Computed values

4H-SiC, Cu substituting for Si (Cu_Si), 4H polytype, hexagonal (h) Si site, neutral, 3 unpaired electrons, averaged over directions by PBEsol (partly with r2SCAN force constants) + T-matrix and Boltzmann transport (remark: the same calculation in r2SCAN missed its lab check; leaves out scattering by the defect's spin or reorientation; from a small supercell, whose images affect the defect strongly) → lattice thermal conductivity at 300 K (1e17 defects/cm³) 423 W/(m K), lattice thermal conductivity at 300 K (1e18 defects/cm³) 403 W/(m K), lattice thermal conductivity at 300 K (1e19 defects/cm³) 326 W/(m K), lattice thermal conductivity at 300 K (1e20 defects/cm³) 186 W/(m K)